At the r²SCAN+rVV10 level, Ti2 cluster adsorbed on clean alpha-Al2O3(0001) (unreacted on the surface) (remark: this method missed its lab check) shows an energy of the heaped or upright form less the flat-lying form of 2.06 eV.
According to rev-vdW-DF2, a 5-atom Mo cluster on monolayer MoSe2 (unreacted with the surface) (remark: the same calculation in r2SCAN+rVV10 missed its lab check; the flat form isn't level) has an energy of the heaped or upright form less the flat-lying form of -1.53 eV.
At the HSE06+D3(BJ)//r²SCAN+rVV10 level, Rh4 cluster adsorbed on clean alpha-MoO3(010) (unreacted on the surface) (remark: the same calculation in r2SCAN+rVV10 missed its lab check; an atom lies within the surface; the program warned about an electronic state) shows an energy of the heaped or upright form less the flat-lying form of -0.64 eV.
According to RPBE, cluster of 2 Ir atoms on Rh(111) (unreacted on the surface) (remark: the same calculation in r2SCAN+rVV10 missed its lab check) has an energy of the heaped or upright form less the flat-lying form of 1.57 eV.
At the DFT (PBEsol) level, a 3-atom rhodium nucleus on the surface of monolayer MoS2 (unreacted on the surface) (remark: the same calculation in r2SCAN+rVV10 missed its lab check; rests on an intact structure that is metastable against reacting with the surface) shows an energy of the heaped or upright form less the flat-lying form of 1.09 eV.
At the r²SCAN+rVV10 level, Bi5 cluster on H-terminated Si(111) (one H per top Si atom) (unreacted on the surface) (remark: this method missed its lab check; the program warned about an electronic state) shows an energy of the heaped or upright form less the flat-lying form of -1.06 eV.
According to rev-vdW-DF2, a cluster of 2 Mn atoms on the bare GaN(10-10) surface (unreacted on the surface) (remark: the same calculation in r2SCAN+rVV10 missed its lab check) has an energy of the heaped or upright form less the flat-lying form of 1.58 eV.
According to r²SCAN+rVV10, a cluster of 4 Pd atoms on the bare TiN(100) surface (unreacted on the surface) (remark: this method missed its lab check) has an energy of the heaped or upright form less the flat-lying form of -0.26 eV.